{"compound": "amorphous SiO2 with a surface OH density of 4.1 nm⁻²", "system": "band of the Si-O stretch of OH bonded to Hf and Si (one mode per cell) at the reacting site before the step O-H* + (O)2HfCl2* → (O)3HfCl* + HCl (earlier: HfCl4 binds at O-H and loses Cl as HCl, then the grafted group loses Cl as HCl to another O-H), computational cell 1.5 nm² in area", "method": "rev-vdW-DF2", "remark": "such values missed their lab check in r2SCAN+rVV10; one small patch, and a learned potential made the glass", "harmonic wavenumber [1/cm]": 780}